Calculated properties

* Ba3Ti2InO9 (P-3m1, No. 164), neutral vacancy on the O sublattice (next to 1 In and 1 Ti), 30-site supercell, all Δμ = 0 relative to the elemental phases: SevenNet-l3i5 (machine-learned potential) formation energy 0.3 eV